Calculated properties

When an isolated sheet of ZrSSe (constrained to the SnSSe lattice) is calculated with r2SCAN+rVV10, the electron affinity is 5.30 eV.

We ran revPBE+D3(BJ) on lonsdaleite (C) (P63/mmc, No. 194) (+0.8% isotropic strain within the (0001) plane) and found that its electron band mass is 0.36 m_e. In experiments on unstrained C (diamond, Fd-3m), the electron mass is 0.386 m_e (single crystal, conductivity, time-resolved cyclotron resonance).

When Al3B5Sb8 (P3m1, No. 156) is calculated with r2SCAN meta-GGA (remark: doubtful: it includes the strain energy of another functional's geometry), the formation energy is 0.44 eV/atom.

When Zr3N2O3 (Cmc21, No. 36) (-2.25% isotropic strain within the (001) plane) is calculated with AM05, the electron band mass is 1.06 m_e.

We ran DFT (PBEsol) on LiV2O4 spinel (+0.75% isotropic strain within the (001) plane) and found that its average DOS within approximately ±0.4 eV of the Fermi level is 0.634 states/eV per atom, its spin polarisation in the vicinity of the Fermi level is 70.39 %, its maximum site-projected spin moment is 1.006 μ_B, its strain energy per atom is 0.719 meV per atom and its average in-plane normal stress (+ tensile, − compressive) is 1.581 GPa.

We ran r2SCAN0 on Sc2AlN3 (I4/mmm, No. 139) (under uniaxial strain of +2% in the [110] direction) and found that its calculated band gap Eg is 2.39 eV.

We ran DFT (PBEsol) on TaRuCoAl (P4mm, No. 99) (P = 4 GPa) (remark: without LO-TO splitting) and found that its top zone-centre optical mode is 385 cm^-1.

We ran rev-vdW-DF2 on BeAl (P-6m2, No. 187) (P = 8 GPa) and found that its mean atomic volume is 11.9 Å^3/atom.

We ran r2SCAN meta-GGA on TiPtSi (F-43m, No. 216) and found that its GH is 77.51 GPa, its VRH-averaged elastic modulus E is 203.3 GPa, its C11 is 250.3 GPa, its C12 is 144.1 GPa and its C44 is 99.83 GPa.

When cubic perovskite NaMgF3 is calculated with HSE06@PBE, the calculated direct gap Eg,dir is 8.735 eV.

When SnPbSeTe (P4/mmm, No. 123) (under uniaxial strain of +3% in the [001] direction) is calculated with PET-OMAD-S (machine-learned potential), the mean atomic volume is 30.9 Å^3/atom.

When LiNiO6Cl (P312) (+2% biaxial strain in the (11-20) plane) is calculated with DFT (PBE), the cell length a is 4.745 angstrom, the unit cell dimension c is 4.819 angstrom, the calculated density is 3.533 g/cm3, the mean nearest-neighbour (NN) spacing is 1.768 angstrom, the minimum distance from Li to its nearest neighbors is 2.197 angstrom and the distance from Li to its farthest first-shell neighbor is 2.328 angstrom.